{"compound": "tetragonal RuCu3Ga5", "space_group": "I-4m2", "method": "r2SCAN", "optical reflectivity at a wavelength of 589 nm [%]": 64.40, "optical constant n at 589 nm": 3.392, "absorption index k at 589 nm": 4.339, "optical constant n at 193 nm": 0.990, "absorption index k at 193 nm": 2.163}
{"compound": "monoclinic TaAs2", "space_group": "C2/m", "system": "+0.75% shear strain between [010] and [001]", "method": "r2SCAN", "optical reflectivity at a wavelength of 589 nm [%]": 47.11, "optical constant n at 589 nm": 4.682, "absorption index k at 589 nm": 1.768, "optical constant n at 193 nm": 1.794, "absorption index k at 193 nm": 2.834}
{"compound": "hexagonal CeNiPb", "space_group": "P63/mmc", "method": "PBEsol", "remark": "doubtful: differences from other cells or methods may come from unequal k-meshes, smearings or other settings", "optical reflectivity at a wavelength of 589 nm [%]": 51.93, "optical constant n at 589 nm": 3.144, "absorption index k at 589 nm": 2.998}
{"compound": "orthorhombic LiCoN", "space_group": "Pmn21", "system": "+4.5% biaxial strain in the (010) plane, other dimensions held", "method": "PBEsol", "optical reflectivity at a wavelength of 589 nm [%]": 60.24, "optical constant n at 589 nm": 2.715, "absorption index k at 589 nm": 3.676, "optical constant n at 193 nm": 1.329, "absorption index k at 193 nm": 1.581}
{"compound": "orthorhombic ordered Cu3Si0.5Ge0.5", "space_group": "Pmm2", "system": "-1% uniaxial strain along [100]", "method": "r2SCAN", "optical reflectivity at a wavelength of 589 nm [%]": 45.81, "optical constant n at 589 nm": 2.777, "absorption index k at 589 nm": 2.496, "optical constant n at 193 nm": 1.496, "absorption index k at 193 nm": 2.008}
{"compound": "tetragonal RuAl2", "space_group": "I4/mmm", "system": "+2% uniaxial strain along [110]", "method": "SCAN", "optical reflectivity at a wavelength of 589 nm [%]": 42.88, "optical constant n at 589 nm": 4.590, "absorption index k at 589 nm": 0.946, "optical constant n at 193 nm": 2.296, "absorption index k at 193 nm": 2.584}
{"compound": "Al4CO4", "space_group": "Cmc21", "method": "G0W0+BSE", "optical reflectivity at a wavelength of 589 nm [%]": 8.762, "optical constant n at 589 nm": 1.841, "experiment": "Al4CO4 (orthorhombic): refractive index 2.01 (at 589 nm, greatest principal value)"}
{"compound": "tetragonal Hf2VSi2", "space_group": "P4/mbm", "method": "SCAN", "optical reflectivity at a wavelength of 589 nm [%]": 51.01, "optical constant n at 589 nm": 3.333, "absorption index k at 589 nm": 2.905, "optical constant n at 193 nm": 2.253, "absorption index k at 193 nm": 2.373}